Computed values

[HSE06 on r2SCAN+rVV10 geometries] a free-standing (111) film of 3 cation layers cut from monoclinic (P21/c) HfO2, with 4 × (O replaced by 2 F) on each face per 49 Å² cell (remark: not checked against measurements; the k-mesh can miss a band edge): mean ionization potential (IP) of the top and bottom surfaces = 10.82 eV, electron affinity χ (two-surface average) = 4.63 eV, computed bandgap (counting any surface states) = 6.18 eV
[transition-state theory on HSE06-D3(BJ)//r2SCAN+rVV10 with a ωB97M-V cluster correction] otherwise H-terminated Si(110), reaction PH3(g) → PH2* + H* (dissociative adsorption) at two bonded surface atoms (bare Ge and bare Ge), lateral cell area of 1.25 nm² (remark: r2SCAN+rVV10 missed its lab check on barriers): log₁₀ of the rate of crossing the barrier from the gas, per free site, in s⁻¹, at p = 1 Torr and T = 400 °C = 0.4, log₁₀ of the rate of crossing the barrier from the gas, per free site, in s⁻¹, at p = 1 Torr and T = 600 °C = 0.9, log₁₀ of the rate of crossing the barrier from the gas, per free site, in s⁻¹, at p = 1 Torr and T = 800 °C = 1.2, log₁₀ of the rate of crossing the barrier from the gas, per free site, in s⁻¹, at p = 1 Torr and T = 1000 °C = 1.4, base-10 logarithm of the rate constant (s⁻¹) at 400 °C, with the adsorbed state as the initial state = 4.7, base-10 logarithm of the rate constant (s⁻¹) at 600 °C, with the adsorbed state as the initial state = 6.4
[RPBE] W (Im-3m), Cr on W's site (remark: the same calculation in PBEsol missed its lab check): principal value of the isotropic elastic dipole tensor, P (positive = expansive) = -6.8 eV
[harmonic transition-state theory on optB88-vdW//rev-vdW-DF2] the reaction Si2H6* → SiH3SiH2* + H* on Si/Ti-terminated C54-TiSi2(131) (axes a < b < c) (remark: the same calculation in rev-vdW-DF2 missed its lab check on barriers): log10(k_f/s⁻¹) at 200 °C = 12.7, log10(k_f/s⁻¹) at 300 °C = 12.8, log10(k_f/s⁻¹) at 400 °C = 12.8, log10 of the reaction probability per incident gas molecule at 300 °C = 0.0
[RPBE//rev-vdW-DF2] SiH2N(CH3)2 adsorbed on the NiSi (010) facet terminated by nickel and silicon (b axis shortest, c axis longest) (remark: the same calculation in rev-vdW-DF2 missed its lab check): reaction energy of formation from gaseous CH4, NH3, SiH4 and H2 = 1.34 eV
[DD-RSH-CAM] diamond-cubic germanium (Fd-3m), Zn substitutional: d_min(Zn–Ge), q = 0 = 2.38 angstrom, Zn displacement from the ideal lattice site, charge state 0 = 0.03 angstrom, d_min(Zn–Ge), q = -1 = 2.38 angstrom, Zn displacement from the ideal lattice site, charge state -1 = 0.04 angstrom, d_min(Zn–Ge), q = -2 = 2.38 angstrom, Zn displacement from the ideal lattice site, charge state -2 = 0.05 angstrom
[HSE06 (partly with r2SCAN force constants) + T-matrix and Boltzmann transport] ZnInGaO4 (R3m), Y on In's site, ordered model, neutral, 1e20 defects/cm³, averaged over directions (remark: the same calculation in r2SCAN missed its lab check; the real, disordered material conducts heat much less well): κ_L (300 K, defect mass perturbation only) = 25.1 W/m·K, phonon thermal conductivity at 300 K with defect-induced force-constant changes but no mass difference = 24.6 W/m·K
[DLPNO-CCSD(T)/CBS//B3LYP-D4 plus ωB97M-V/SMD solvation] reaction of water with GeH(GeH3)2-H (a cluster model for germanium) that breaks the Ge-H bond in aqueous solution, extra explicit H2O: 3, medium: pure water, mechanism: direct with no adduct (remark: this method missed its lab check; the change with temperature is unreliable; ωB97M-V's barriers for Ge and SiGe are far above those from measured etch rates): log10(k_Eyring/s⁻¹) per bond at 80 °C in pure water = -19.9, log10(k_Eyring/s⁻¹) per bond at 160 °C in pure water = -15.4
[DD-r2SCAN] magnesium oxide (Fm-3m), S incorporated on the O sublattice, μ_tot(q = +4) = 0 μB, μ_tot(q = +3) = 1 μB (remark: a lower electronic state was found; one charge is never the lowest (negative U); an unsure charge correction; one vibration describes it poorly; such barriers missed their lab check, and real ones can be far lower): activation barrier for capture of an electron at charge +4, Marcus model = 0.55 eV, hole capture barrier E_b (classical, CCD, initial charge state q = +3) = 0.35 eV, Marcus barrier height for hole trapping at the defect with charge +3 = 0.10 eV
[r2SCAN+rVV10] AlMe3 adsorbed on bare rutile GeO2(110), coverage 0.93 per nm², intact (remark: the gap nearly closes, so it's sensitive to the cell and method; at best metastable, as a reacted form is lower in r2SCAN+rVV10): adsorbate charge state from Bader charge analysis (net charge, electron gain negative) = 0.14 e, adsorption-induced change in vacuum level, ΔE_vac = 0.30 eV
[r2SCAN ΔSCF on r2SCAN+rVV10 geometries] 0.25 ML O(hcp)/Ru(0001)-(2×2), Cl atom (bonded to Si, and to Ru of the surface) of intact adsorbed SiH3Cl, 0.99 nm⁻² coverage (remark: not checked against measurements; at best metastable, as a reacted form is lower): Cl 2p3/2 binding energy plus the adsorbate-free surface's work function minus the 2p3/2 binding energy of Cl bonded to Si in gaseous SiH3Cl = -1.04 eV, initial-state part of BE(Cl 2p3/2) + Φ(adsorbate-free surface) − BE(2p3/2 of Si-bonded Cl in SiH3Cl gas) = 1.63 eV, final-state term of ΔBE(Cl 2p3/2) vs. Cl bonded to Si in gas-phase SiH3Cl, after adding the work function Φ of the adsorbate-free surface = -2.67 eV
[scalar-relativistic ωB97M-V] Mo + Ba system (two neutral atoms in free space), head-on impact, CM-frame energies, lowest electronic state obtained (remark: not checked against measurements): minimum interatomic separation R_min in a collision at 1000 eV = 0.713 angstrom, minimum interatomic separation R_min in a collision at 3000 eV = 0.513 angstrom
[ωB97M-V//r2SCAN+rVV10] butanal adsorbed on Si(100)-(2×1), with one H on each dimer atom, intact molecule, surface coverage 0.85 nm^-2 (remark: not checked against measurements; at best metastable, as a reacted form is lower in r2SCAN+rVV10): binding energy to the surface (negative if bound) = -0.44 eV
[r2SCAN+rVV10] free-standing (112) slab of tetragonal (P42/nmc) Hf0.5Zr0.5O2 with 8 cation layers, alternating Hf/Zr planes, 2 F substituting for each of 2 O per 37 Å² per side, indexed to a 3.6 × 3.6 × 5.2 Å cell (remark: the same calculation in HSE06 missed its lab check; the k-mesh can miss a band edge): mean bulk-based ionization potential (IP) of the top and bottom surfaces = 9.47 eV
[RPBE//rev-vdW-DF2] the reaction Ir(cyclo[CCH2CH2CHCHCH2CH2CH])* → Ir* + cyclo[CCH2CH2CHCHCH2CH2CH]* on Ir(211) (remark: a much lower path may exist): barrier height from the adsorbed reactant to the transition state = 1.71 eV
[r2SCAN-D4//ωB97X-D3(BJ)] gas-phase dissociative electron attachment e⁻ + n-C5H12 → CH3CHCH2CH2CH3⁻ + H, parent molecule: pentane (remark: not checked against measurements): thermochemical onset at 0 K = 4.20 eV
[ωB97M-V/SMD//B3LYP-D4] In–Sb bond scission in In(OH)2(H2O)-SbH2, a molecular model of InSb, via acidic hydrolysis with H3O⁺ in water, hydrolytic pathway, 1 M etchant, 3 added explicit waters (remark: this method missed its lab check; the metal has fewer neighbors than in many solids, so may react far more easily than its film; the metal may hold too few waters; ωB97M-V's barriers on metals are below measured ones): Gibbs free energy of activation ΔG‡ at 25 °C for the greatest climb from the reactants or any previously reached minimum = 124.6 kJ mol⁻¹, log10 of the Eyring rate constant per bond (s⁻¹) at 25 °C and 1 M etchant = -9.0
[B3LYP-D4/C-PCM with no outer waters] aqueous [In(C2H3N)(H2O)5]³⁺ ion, octahedral, singlet, ligand bound by 1 N; ligand, in any protonation state: acetonitrile: maximum harmonic vibrational wavenumber = 3789 cm⁻¹
[DFT-r2SCAN] dinickel silicide (Pnma), Si monovacancy (remark: not checked against measurements; a lower path may exist): saddle-point volume minus initial-state volume for a jump along c = 3.0 Å3, Vineyard attempt frequency along c = 19 THz, modulus of the saddle-point imaginary phonon frequency for c-axis migration = 3.6 THz
[ωB97M-V//PBE0-D3(BJ)] the gas-phase reaction [ZnMe(OMe)]2 → 2 ZnMe(OMe) (remark: not checked against measurements): enthalpy of dissociation at 298 K = 154.6 kJ mol⁻¹, Gibbs free energy change of the reaction at 298 K and 1 bar = 108 kJ mol⁻¹, Gibbs free energy change of the reaction at 500 K and 1 bar = 73 kJ mol⁻¹, Gibbs free energy change of the reaction at 700 K and 1 bar = 39 kJ mol⁻¹
[rev-vdW-DF2] palladium ad-atom on a single freestanding sheet of 2H-phase MoS2: charge state with the lowest formation energy at midgap E_F = 0.00 e
[a mean-field microkinetic model on optB88-vdW//rev-vdW-DF2 (worse than guessing on published processes)] thermal ALD of RhSi on Si-terminated MnP-type RhSi(011) (axes b < a < c) from [RhCl(PF3)2]2, then SiH4, then H2, doses: 10 Pa for 2 s then 100 Pa for 10 s then 100 Pa for 10 s, with 5 s purges (remark: this model missed its lab check; growth from the precursor alone may be false; some by-products' volatility is assumed; saturation is unsure, as dense layers rebuild the surface; a dose's limit may be the assumed depth at some temperatures): T_min of the ALD window (scan range 50–400 °C) = 325 °C, high-temperature end of the ALD window for a scan from 50 to 400 °C = 325 °C
[r2SCAN-D4//ωB97X-D3(BJ)] gaseous ZrCp2Me, name: bis(cyclopentadienyl)(methyl)zirconium (remark: not checked against measurements; a ground state's spin is unsure): adiabatic electron affinity E_ea = 0.19 eV, anion VDE = 0.21 eV
[r2SCAN-D4//ωB97X-D3(BJ)] the reactant complex of the gas-phase ligand exchange Ni(CH2CHCH2)Cp + Al(CH3)2Cl → NiCpCl + Al(CH2CHCH2)(CH3)2, singlet (remark: not checked against measurements; spin-contaminated): H(298 K) − ΣH(free reactants, 298 K) = -33.5 kJ mol⁻¹
[DD-RSH-CAM + a hydrogenic model with r2SCAN's band mass] ordered GeSe0.75S0.25 (P-1), Cu incorporated on the Ge sublattice, chemically ordered alloy, 2i lattice site, coordination shell of 1 S and 2 Se with mean radius 2.53 Å (remark: less sure for a partly filled d or f shell; this method missed its lab check): (0/−1) charge transition level above the VBM = 0.04 eV, (0/−1) charge transition level below the CBM = 1.37 eV
[RPBE ΔSCF on r2SCAN+rVV10 geometries] Mo(110)-(2×1) with 0.5 ML of O in threefold hollow sites, O atom (in CHO2; bonded to C, and to 2 Mo of the surface) of reacted HCOOH (split into CHO2 (on Mo) and H (on O)), 0.89 nm⁻² coverage (remark: other products may be lower): O 1s core-level binding energy relative to E_F (calibrated against one experimental peak) = 532.05 eV
[RPBE on r2SCAN geometries] Sn_Ti in a-Ti42C17N41, sample mean, one value per site (remark: not checked against measurements; a learned potential made the glass; some hops end in hardly any well; sites were chosen for an easy hop of the host's atom): migration barrier into a neighboring Ti vacancy = 0.71 eV
[ωB97X-D3(BJ)] gaseous Ir(chd)I, chd: 1,3-cyclohexadiene: μ_tot = 4.59 D
[DFT-r2SCAN] amorphous indium gallium zinc oxide with an atomic ratio of In:Ga:Zn = 2:1:1, O atom (bonded to 1 In and 2 Zn; 3.44 Å from the defect) at an O vacancy holding one H (charge -1; as H on metal; the missing O was bonded to 1 Ga and 2 Zn; nearest metals Zn at 1.6 Å, Ga at 1.6 Å, Zn at 2.2 Å, Zn at 2.6 Å and In at 3.3 Å) (remark: not checked against measurements; a learned potential made the glass; the structure isn't a minimum in HSE06; it may ionize in a larger cell; metals trap two of the electrons, and in HSE06 such forms are almost never as stable as charge +1; without the cell's charged background, about 0.2 eV higher per unit of positive charge; with the core hole its sign may differ): initial-state O 1s core-level binding energy shift relative to the O average in the defect-free film = -0.61 eV, O 1s BE shift (initial state only, same atom, defective minus pristine) = 0.19 eV
[scalar-relativistic r2SCAN] H + S system (two neutral atoms in free space), energetically lowest electronic state obtained: highest occupied orbital eigenvalue ε_H at 0.25 Å = -7.95 eV, highest occupied orbital eigenvalue ε_H at 0.3 Å = -7.81 eV, highest occupied orbital eigenvalue ε_H at 0.35 Å = -7.60 eV, highest occupied orbital eigenvalue ε_H at 0.4 Å = -7.36 eV, highest occupied orbital eigenvalue ε_H at 0.45 Å = -7.16 eV, highest occupied orbital eigenvalue ε_H at 0.5 Å = -7.01 eV
[ωB97X-D3(BJ)] transition state of the gas-phase oxygen transfer WO2Cl2 + CO → WOCl2 + CO2, on the S = 0 spin surface: bond-breaking W···O distance = 1.83 angstrom, Mayer bond order (MBO) of the W–O bond being broken = 1.35, bond-forming C···O distance = 1.65 angstrom, Mayer bond order of the forming C-O bond = 0.47
[ωB97M-V//ωB97X-D3(BJ)] bond cleavage in gaseous GeClBr2⁻ yielding GeBr2⁻ and a neutral Cl atom (remark: not checked against measurements): ΔE_diss(0 K) = 4.26 eV